Calculations on a (001) thin film of PtNi₂ (about 12 Å thick ({110} on the underlying cubic axes), with Ru for the outermost Ni) with PBEsol yield a magnetic moment of 0.38 μB/atom.